bare (110) face of RuAl, surface Al atom (bonded to 6 Ru and 2 Al, and to W of the adsorbate; 0.3 Å below the adsorbate-free surface's top heavy atom) beside intact adsorbed WCl5, adsorbate coverage of 1.00 per nm²; r2SCAN+rVV10 (remark: at best metastable, as a reacted form is lower); shortest Al–Ru bond: 2.39 Å; d_max(Al–Ru): 2.58 Å; d_Al-Al: 2.74 Å; bond length between surface Al and adsorbate W: 2.56 Å